Computed values

InCoSc2 (No. 225); DFT (r2SCAN); formation energy -0.38 eV per atom
SnGe7O16 (No. 47); hybrid DFT (HSE06); formation energy -1.66 eV per atom
C15 LaPt2 (Fd-3m); DFT (r2SCAN); formation energy -1.16 eV per atom
spinel MgIn2O4 (Fd-3m); DFT (r2SCAN); formation energy -2.14 eV per atom
Hf2KTe6 (No. 38); r2SCAN+rVV10; formation energy -0.87 eV per atom
Ir5Sc3Si2 (No. 127); r2SCAN+rVV10; formation energy -1.03 eV per atom
sodium chromate (Na2CrO4) (No. 63); r2SCAN+U; formation energy -2.00 eV per atom [observed: formation enthalpy = -319.8 kcal/mol (298 K)]
CdCa2Se3 (No. 156); r2SCAN+rVV10; formation energy -1.54 eV per atom